DFT results

With r²SCAN+rVV10 + transition-state theory with a kT/h prefactor, we obtain for an O vacancy near the a-SiO$_2$/monolayer-MoS$_2$ interface (4.5 Å into the amorphous SiO2 from interface 1, total charge 0, reaction: Si-Si + H2O → Si-OH + H-Si) (remark: one path at one site in one model; may include a change elsewhere in the stack; the reactants have a lower arrangement; not checked against measurements) a lg(k$_f$/s⁻¹), ZPE-corrected, at 125 °C of -11.2 and a lg(k$_f$/s⁻¹), ZPE-corrected, at 400 °C of -1.1.

Calculations on a niobium–gallium defect pair (Nb$_{\mathrm{Zr}}$–Ga$_{\mathrm{Zr}}$) in monoclinic ZrO$_2$ (P2$_1$/c) (charge -1, spin 1/2, about C1 symmetry, nucleus: Nb with 7 O at 1.99 to 2.28 Å, part of the defect and with the most spin) with r²SCAN on HSE06 geometries (remark: transition-metal guests' couplings missed their lab check; much of the isotropic part may be the PAW potential's error; the PAW potential put a test molecule's isotropic part far off; the orbital term is left out, and may be large; in a test radical the isotropic part was over 25% off the all-electron value) yield an isotropic HFCC of niobium-93 of -254 MHz.

Calculations on an ordered monolayer of the aminosilane C15H33NSi (O-H* + R-SiMe2(NMe2) → O-SiMe2R* + HNMe2, R = undec-10-enyl) on hydroxylated α-Al2O3(0001), with 15.3 bridging OH per nm² (3.41 molecules per nm², 2 per cell) with optB88-vdW on rev-vdW-DF2 geometries (remark: not checked against measurements) yield a ΔE$_{rxn}$ per molecule (vs uncoated surface + gas, negative if favourable) of -0.51 eV.

Calculations on layered hexagonal (held flat) AlN with Ca on 16.7% of the cation sites and Sn on 16.7% of the cation sites (stress-free, one quasi-random Al32Ca8Sn8N48 cell) with HSE06 on r²SCAN+rVV10 geometries (remark: not checked against measurements) yield a valence band edge relative to the wurtzite VBM, with levels aligned at the anions of 0.37 eV and a conduction band minimum relative to that of the wurtzite phase, anion-aligned of 0.30 eV.

With r²SCAN on HSE06 geometries, we obtain for a nickel-for-aluminum substitution in wurtzite AlN (P6$_3$mc) (charge 0, spin 3/2, about C3v symmetry, nucleus: Ni with 4 N at 1.93 to 1.95 Å, part of the defect and with the most spin) (remark: transition-metal guests' couplings missed their lab check; the orbital term is left out, and may be large) a dipolar hyperfine parameter T for ⁶¹Ni (A$_∥$ = A$_{iso}$ + 2T) of 2.21 MHz.

With TASK, we obtain for B_Si–H near the SiO$_2$-on-Si(001) interface, model 2 (at a depth of 8.0 Å in the Si from interface 1) (remark: one site in one model; one charge is only metastable; the same calculation in HSE06 missed its lab check) a 0/-1 trap level above the silicon valence band edge of 1.20 eV.

With HSE06-D3(BJ)//r²SCAN+rVV10, we obtain for the reaction Mn* + Cl* + HI(g) → MnI* + HCl(g) at a top Mn atom (originally bonded to 5 Cl) on (10-14) MnCl$_2$ surface (1.58 nm² supercell) (remark: not checked against measurements) a reaction energy for uptake of the ligand of -0.21 eV.

With HSE06 on r²SCAN geometries, we obtain for a Zn atom (bonded to 5 O at 1.94 to 2.43 Å) in amorphous oxide of Ga and Zn in the atomic ratio 5:1 (defect-free, melt-quenched sample 5) (remark: such values missed their lab check; a learned potential made the glass) a ⁶⁷Zn NMR quadrupolar coupling parameter C_Q of 21.1 MHz.

With transition-state theory on PBEsol, we obtain for a single Pt adatom on Zn(0001) (remark: the same calculation in r2SCAN+rVV10 missed its lab check on barriers; the adatom is metastable, as it's lower once it enters or rearranges the surface; the prefactor is assumed, and may be tenfold off; only a scale, as the barrier is under 3 kT) an adatom hop rate per path along the easy diffusion direction at 25 °C of 2.2e+12 s⁻¹, an adatom hop rate per path along the easy diffusion direction at 100 °C of 3.4e+12 s⁻¹, an adatom hop rate per path along the easy diffusion direction at 250 °C of 6e+12 s⁻¹ and an adatom hop rate per path along the easy diffusion direction at 400 °C of 8.8e+12 s⁻¹.

Calculations on the reactant complex for gas-phase oxidative addition of N$_2$H$_4$ to Ru(CH$_2$CHCH$_2$)$_2$ to give Ru(CH$_2$CHCH$_2$)$_2$(NH$_2$)$_2$ (singlet state) with ωB97X-D3(BJ) yield a length of the nitrogen–nitrogen bond that breaks during the reaction of 1.43 Å, a Mayer bond order of the N-N bond cleaved in the reaction of 1.07, a Ru···N separation for the shorter bond made in the reaction of 2.18 Å, a Ru–N bond order (Mayer) for the shorter of the bonds formed in the reaction of 0.36, a ruthenium–nitrogen distance of the longer bond formed during the reaction of 3.09 Å and a Mayer bond order of the longer Ru-N bond formed in the reaction of 0.00.

With LDA, we obtain for CaTiO$_3$ (perovskite) with vacancy concentrations of 1/8 V_Ca and 1/8 V_O per formula unit (lowest-energy configuration found, zero stress, space group Pm, pseudocubic axes with a ≤ b ≤ c) (remark: not checked against measurements; the perovskite cell's tilts and polarity may come from its cation order; functionals give different space groups) an avg. ∠M–X–M (X = anion linking MX₆ octahedra) of 154.0 ° and a max. cell-angle deviation from 90° of 1.2 °.

With r2SCAN, we obtain for H at an interstitial site in amorphous In-Hf oxide (In:Hf = 5:1 at. ratio) (remark: a learned potential made the glass; not checked against measurements; the RPA puts such levels lower in energy; some of its traps are shallow in r2SCAN, and may ionise in a larger cell) a spread (σ) between samples of the ε(+1/-1) level, each charge at its own most stable site of 0.25 eV.

With LC-ωPBE-D3(BJ)/SMD//B3LYP-D4 with no outer waters, we obtain for the aqueous conversion of [InBr2(H2O)4]⁺ (octahedral, singlet) to [InBr2(H2O)5]⁺ (pentagonal bipyramidal, singlet) (balanced by liquid water) (remark: not checked against measurements) a standard Gibbs free energy change at 25 °C of 30.8 kJ/mol.

Calculations on a C atom (in C11H24HfN3; bonded to H, 2 C and Hf; one of 5 alike) of reacted HfCp(NMe2)3 (turned into C11H24HfN3 (with H from the slab, on O)) on β-Si3N4(0001) with 6.0 OH and 6.0 NH per nm² (coverage 0.67 per nm²) with r²SCAN+rVV10 (remark: the surface is metastable, as it has a lower form; other products may be lower) yield a carbon–hydrogen bond length of 1.08 Å, a d$_{min}$(C–C) of 1.41 Å, a longest C–C bond length of 1.42 Å, a carbon–hafnium bond length of 2.52 Å and a height relative to the topmost heavy atom of the surface before adsorption of 2.3 Å.

With B3LYP-D4/C-PCM with no outer waters, we obtain for [Pb(C$_5$H$_7$O$_2$)(OH)](aq) (distorted trigonal pyramidal, singlet, ligand bound by 2 carbonyl O; ligand, in any protonation state: acetylacetonate) a bond distance d(O–H) for the H with the most positive atomic charge of 0.970 Å, a zero point energy E$_{ZP}$ of 320.8 kJ/mol and a CN(Pb) of 3.

Calculations on an O atom (bonded to 4 Ga at 1.86 to 2.14 Å) in amorphous oxide of In and Ga in the atomic ratio 1:5 (defect-free, melt-quenched sample 8) with r2SCAN (remark: such values missed their lab check; a learned potential made the glass) yield a ¹⁷O QCC (C_Q) of 2.57 MHz and a quadrupolar asymmetry of 0.87.

With HSE06 on r²SCAN+rVV10 geometries, we obtain for Be:ZrO$_2$ in the antipolar Pbca phase, 3.12 cation% Be, with compensating V_O on 1.56% of O sites (epitaxially strained to the (001) plane of the polar phase at 0% biaxial strain, in its own lowest-energy orientation, single Zr$_{31}$BeO$_{63}$ SQS) (remark: not checked against measurements) a highest occupied level relative to that of the polar Pca2_1 film, aligned at the anions of -0.03 eV and a ΔE$_C$ relative to the polar Pca21 film (aligned at the anions) of 0.12 eV.

Calculations on an O atom (bonded to 2 In and 1 Ga; 3.94 Å from the defect) at an O vacancy (charge 0; the missing O was bonded to 4 In; nearest metals In at 1.7 Å, In at 1.9 Å, In at 2.3 Å, In at 2.4 Å and Ga at 3.5 Å) in amorphous oxide of In and Ga in the atomic ratio 2:1 with HSE06 on r²SCAN geometries (remark: such values missed their lab check; a learned potential made the glass; it may ionize in a larger cell) yield a ¹⁷O QCC (C_Q) of 5.09 MHz.

Calculations on an F atom (bonded to Nb; accepting an H bond from O; one of 4 alike) of intact adsorbed NbF5 on SiO$_2$(101) (α-cristobalite, single SiOH: 4.9 nm⁻²) (adsorbed at an areal density of 0.61/nm²) with r²SCAN ΔSCF on r²SCAN+rVV10 geometries (remark: not checked against measurements) yield a ΔBE F 1s vs. gaseous NbF$_5$ reference averaged over 5 F atoms bonded to Nb of -1.46 eV, a ΔE$_{IS}$(F 1s) relative to F bonded to Nb in gaseous NbF$_5$, averaged over 5 such F atoms of -0.64 eV and a screening-induced part of the F 1s core-level shift relative to the average of 5 F atoms bonded to Nb in free NbF$_5$ molecules of -0.82 eV.

With r²SCAN+rVV10//rev-vdW-DF2, we obtain for adsorbed (CH$_3$)$_3$CNH$_2$ on Mo(110) with preadsorbed C$_6$H$_6$ at 1.7 per nm² (supercell area of 1.75 nm²) (remark: the same calculation in rev-vdW-DF2 missed its lab check on clean surfaces; the clean surface's cell may differ in width) a ΔE$_{ads}$ relative to the clean surface (positive = weaker adsorption) of 0.27 eV.

Calculations on H$_3$O⁺-promoted hydrolysis in water of the Hf-O bond in Hf(OSiH$_3$)$_2$(OH)-OSiH$_3$, a cluster model of hafnium silicate (3 extra explicit H2O, [etchant] = 1 M, hydrolysis pathway) with ωB97M-V/C-PCM//B3LYP-D4 (remark: this method missed its lab check; includes the metal's uptake of water; the metal may hold too few waters; forms with a further bridge, which can be much lower, were left out) yield a complexation free energy at 25 °C (reactant complex minus separated reactants) of -77.6 kJ/mol, a Gibbs energy of the activated complex for hafnium–oxygen bond rupture minus that of the isolated reactants at 25 °C of -28.5 kJ/mol and a Gibbs free energy of the product complex relative to the separated reactants at 25 °C of -38.8 kJ/mol.

Calculations on a free-standing 0.46 nm diameter [100] nanowire of W2N (I41/amd) (6 atoms per repeat, as W4N2) with r2SCAN (remark: magnetic here, unlike the bulk, perhaps spuriously) yield a mean change in bond length after relaxation, relative to the as-cut structure of -0.4 % and a greatest width of the nanowire between atomic centres of 2.8 Å.

Calculations on an ordered monolayer of the carboxylic acid C12H24O3 (R-COOH → RCOO* + ½ H2, R = 11-hydroxyundecyl) on pristine RuAl(110) (surface density 3.19 molecules per nm², 2 in each cell) with rev-vdW-DF2 (remark: r2SCAN+rVV10's magnetism here may be an artefact) yield a number of gauche defects in the tails of 0 per cell, a number of adsorbate–surface bonds averaged over the molecules of 2 per molecule, an O(molecule)–Al(surface) bond length of 1.89 Å and an average O–Ru bond length (molecule–surface) of 2.14 Å.

With r²SCAN molecular dynamics, we obtain for the recoil ejection of C from the surface of diamond(111), with one H on each top C atom (0 K, 0.88 nm² cell, one trajectory: C kicked outward along the normal with 25.55 eV, 4 C-C bonds to the surface, 1.59 Å below the topmost atom) an E$_⊥$(C) at t = 39.54 fs of 1.08 eV, an E$_⊥$(C) at t = 51.78 fs of 1.10 eV and an E$_⊥$(C) at t = 63.2 fs of 1.02 eV.